low-density amorphous InGaZnO4 (4.75 g/cm³), In atom (bonded to 4 O and 1 H; to 5 O without the defect; 1.93 Å from the defect) at an O vacancy holding one H (charge -1; as H on metal; the missing O was bonded to 3 In; nearest metals In at 1.7 Å, In at 1.7 Å, In at 2.2 Å, Zn at 3.1 Å and Zn at 3.3 Å) by LAK on r²SCAN geometries (remark: such values missed their lab check, which had only other elements; a learned potential made the glass; it may ionize in a larger cell; metals trap two of the electrons, and in HSE06 such forms are almost never as stable as charge +1) → ¹¹⁵In quadrupolar coupling constant C_Q 208 MHz
Mo(110) (clean surface), C atom (bonded to 3 H and Si; one of 3 alike) of intact adsorbed SiMe3(OH), θ = 0.89 nm⁻² by RPBE ΔSCF on r²SCAN+rVV10 geometries (remark: not checked against measurements) → core-level C 1s binding-energy shift (relative to C bonded to 3 H and Si in gaseous SiMe3(OH), after adding the adsorbate-free surface's work function) -0.95 eV
substitutional hydrogen on an oxygen site, H_O, in amorphous aluminum tin zinc oxide (Al:Sn:Zn = 1:2:4), sample of 6 electron-trapping sites, Fermi energy at the conduction band edge by HISS (remark: a learned potential made the glass; not checked against measurements) → fraction of sites for which q = +1 is the stable charge state 67 %, fraction of sites for which q = -1 is the stable charge state 33 %
amorphous In-Zn oxide (In:Zn = 1:5), O atom (neighbours Zn at 1.89 Å (which has 4 O), Zn at 1.92 Å (4 O), Zn at 1.96 Å (4 O), Zn at 2.04 Å (5 O); 3.36 Å from the defect) at an O vacancy (charge +2; the missing O was bonded to 4 Zn; nearest metals Zn at 1.7 Å, Zn at 2.1 Å, Zn at 2.9 Å, Zn at 2.9 Å and Zn at 3.0 Å), 1 eV broadening, energy scale calibrated to ZnO's measured peak by r²SCAN with a full core hole (remark: such values missed their lab check; a learned potential made the glass) → O K-edge XANES onset energy at σ = 0.25 Mb 532.29 eV, O K-edge XAS intensity-weighted average energy (IWAE, 528–548 eV) 538.87 eV, O K-edge XAS peak position (1st of 2 peaks) 536.4 eV, O K-edge absorption peak energy (2nd of 2 peaks) 543.2 eV
AlAs, As-site vacancy (V_As), total magnetic moment 1 μB for q = 0 and 0 μB for q = -1 by DD-r²SCAN (remark: one charge is never the lowest (negative U); such values missed their lab check) → lattice relaxation energy in charge state 0, starting from the relaxed structure of charge state -1 0.52 eV, Huang–Rhys factor in charge state 0, starting from the geometry of charge state -1 32, effective phonon frequency ħΩ for charge state 0 in the 0/-1 configuration coordinate diagram 16 meV, lattice relaxation energy in charge state -1, starting from the relaxed structure of charge state 0 0.61 eV, Huang–Rhys factor in charge state -1, starting from the geometry of charge state 0 28, effective phonon frequency ħΩ for charge state -1 in the 0/-1 configuration coordinate diagram 21 meV
amorphous oxide with a metal composition of In:Ga:Zn = 3:1:1, O atom (bonded to 1 In, 1 Ga and 1 Zn; 3.17 Å from the defect) at an O vacancy holding two H (charge 0; as two H on metals; the missing O was bonded to 2 In and 1 Ga; nearest metals In at 1.8 Å, Ga at 2.0 Å, In at 2.9 Å, Zn at 3.1 Å and In at 3.3 Å) by HSE06 on r²SCAN geometries (remark: such values missed their lab check; a learned potential made the glass; includes a lasting rearrangement of the glass) → C_Q (e²qQ/h) of ¹⁷O 5.06 MHz
amorphous In-Ga-Zn oxide (In:Ga:Zn = 2:1:2), O atom (neighbours Ga at 1.81 Å (which has 4 O), Zn at 2.06 Å (3 O), In at 2.44 Å (6 O), In at 2.44 Å (6 O); 3.13 Å from the defect) at an O vacancy with one H 2.1 Å away (charge -1; as H on metal; the missing O was bonded to 3 In and 1 Zn; the metals nearest to the vacant site are Zn at 1.7 Å, In at 1.7 Å, In at 2.1 Å, In at 2.6 Å and Zn at 3.6 Å) by DFT (r2SCAN) (remark: such values missed their lab check; a learned potential made the glass; it may ionize in a larger cell; metals trap two of the electrons, and in HSE06 such forms are almost never as stable as charge +1) → C_Q (e²qQ/h) of ¹⁷O -3.07 MHz, EFG asymmetry parameter η 0.49
amorphous HfO2 surface with OH at an areal density of 6.7 nm⁻², N atom (in C6H17HfN2O; bonded to 2 C and Hf; one of 2 alike) of the adsorbed product of the step O-Hf(NEtMe)3* + H2O → O-Hf(NEtMe)2(OH)* + HNEtMe (earlier: Hf(NEtMe)4 binds at O-H and loses NEtMe as HNEtMe), θ = 0.84 nm⁻² by r²SCAN ΔSCF on r²SCAN+rVV10 geometries (remark: its lab check passed, but had no case like this; one small patch, and a learned potential made the glass; the product may have lower forms) → binding energy Eb of the nitrogen 1s level with respect to the vacuum level of the surface without adsorbates (calibrated to one measured line) 401.69 eV
single Mo adatom at a close-packed step on the Au(100) surface by RPBE (remark: the same calculation in r2SCAN+rVV10 missed its lab check on barriers; the adatom is metastable, as it's lower once it enters or rearranges the surface) → ledge diffusion barrier, hopping at the foot of the step 0.440 eV
zinc-blende Ge0.5Si0.5, Rh incorporated on the Si sublattice (Rh_Si), ordered approximant, zero net defect charge, unpaired electrons: 1 by PBEsol (partly with r²SCAN force constants) + T-matrix and Boltzmann transport (remark: the same calculation in r2SCAN missed its lab check; leaves out scattering by the defect's spin or reorientation; rough, as it's largely extrapolated to long waves; rough, as its electronic state depends on the k-points; the real, disordered material conducts heat much less well) → κL at 300 K with 1 × 10²¹ defects/cm³ 8.64 W m-1 K-1
Zn and Zr co-doped wurtzite GaN (8.33% and 8.33% of cation sites, respectively), (0001) film, +2% epitaxial strain, one Ga40Zn4Zr4N48 SQS supercell, single-domain state by DFT (r2SCAN) (remark: not checked against measurements) → stiffness tensor element c11 295 GPa, stiffness tensor element c12 108 GPa, stiffness tensor element c13 95 GPa, stiffness tensor element c33 296 GPa, stiffness tensor element c44 89 GPa
[Ce(C3H2O4)3(H2O)2]³⁻ in aqueous solution, square antiprismatic, doublet, ligand bound by 6 carboxyl O; ligand, in any protonation state: malonate by ωB97M-V/SMD//B3LYP-D4 with 12 explicit outer waters → intrinsic atomic orbital charge summed over the explicit outer waters -0.67 e